Simulation summary

r²SCAN+rVV10 gives one Ne atom in amorphous LaAlO3 (at one cell's bottleneck, in a ring of 1 Al, 3 La and 4 O atoms, centred 1.43 Å from the nearest atom of the undisturbed glass, closest contact Ne to O 2.36 Å, at the transition state) (remark: a learned potential made the glass; bonds of the glass change; the top is approximate, as no saddle converged) a Ne Bader charge of -0.06 e, a Δr_max of the host atoms of 1.02 Å and a glass strain energy of 1.26 eV.